Task: estimate the r2SCAN result for orthorhombic La4GeTe3 (Cmmm, no. 65).
Answer: D_calc 6.23 g/cm3, formation energy with respect to competing phases 2 meV per atom, cohesive energy of the solid 5.01 eV/atom and D(EF) 0.43 per eV per atom

Q: What does r2SCAN give for cubic Hf2Mn (Fd-3m, no. 227)?
A: The D_calc is 11.91 g/cm3, the formation energy with respect to competing phases is 37 meV per atom, the cohesive energy of the solid is 5.38 eV/atom and the D(EF) is 0.71 per eV per atom.

Q: What does r2SCAN give for τ-Co23B6?
A: The D_calc is 8.45 g/cm3, the formation energy with respect to competing phases is 34 meV per atom, the cohesive energy of the solid is 5.11 eV/atom and the D(EF) is 0.78 per eV per atom.

Q: What does r2SCAN give for tetragonal FeAl3 (P4_2/mnm, no. 136)?
A: The D_calc is 3.73 g/cm3, the formation energy with respect to competing phases is 19 meV per atom and the cohesive energy of the solid is 4.07 eV/atom.
Measurements on FeAl3 (C2/m) find a density of 3.896 g/cm³.

Task: estimate the r2SCAN result for orthorhombic SrTiO3 (Amm2, no. 38).
Answer: D_calc 5.10 g/cm3, formation energy with respect to competing phases -47 meV per atom and cohesive energy of the solid 6.45 eV/atom
Experimentally, SrTiO3 (Pm-3m) has a density of 5.123 g/cm³ (298 K).

Q: What does r2SCAN give for hexagonal CaMg2Cu9 (P6_3/mmc, no. 194)?
A: The D_calc is 6.38 g/cm3, the formation energy with respect to competing phases is -3 meV per atom, the cohesive energy of the solid is 3.50 eV/atom and the D(EF) is 0.32 per eV per atom.

Task: estimate the r2SCAN result for murchisite (Cr5S6) (P-31c, no. 163).
Answer: D_calc 4.11 g/cm3, formation energy with respect to competing phases -2 meV per atom, cohesive energy of the solid 4.17 eV/atom and D(EF) 0.49 per eV per atom
Experiment gives it a density of 4.26 g/cm³ (trigonal).

Q: What does r2SCAN+rVV10 give for monoclinic Na2MgZr(PO4)2(SO4) (Cc, no. 9)?
A: The D_calc is 3.02 g/cm3, the formation energy with respect to competing phases is 46 meV per atom and the cohesive energy of the solid is 5.45 eV/atom.

Task: estimate the r2SCAN result for tetragonal ZrTaC2 (I4_1/amd, no. 141).
Answer: D_calc 10.27 g/cm3, formation energy with respect to competing phases 31 meV per atom, cohesive energy of the solid 8.09 eV/atom and D(EF) 0.28 per eV per atom

Q: What does r2SCAN give for hexagonal CsZnP (P6_3/mmc, no. 194)?
A: The D_calc is 4.48 g/cm3, the formation energy with respect to competing phases is -69 meV per atom and the cohesive energy of the solid is 2.38 eV/atom.

Task: estimate the r2SCAN result for Cr5Ga (Cmmm).
Answer: D_calc 6.84 g/cm3, formation energy with respect to competing phases 18 meV per atom, cohesive energy of the solid 3.41 eV/atom and D(EF) 0.04 per eV per atom

Task: estimate the r2SCAN result for orthorhombic CN (Pnnm, no. 58).
Answer: D_calc 3.51 g/cm3 and formation energy with respect to competing phases 421 meV per atom